Calculated properties

## tetrakis(dimethylamino)tin(IV) adsorbed on clean tantalum(110), coverage 0.81 per nm², reacted: split into SnC6H18N3 (on Ta), C2H4N (on Ta) and 2 × H (on Ta), 1 Sn-N and 2 C-H bonds opened
r2SCAN+rVV10 results
net Bader charge on the adsorbate's original atoms: -3.19 e
work function change on adsorption: -1.30 eV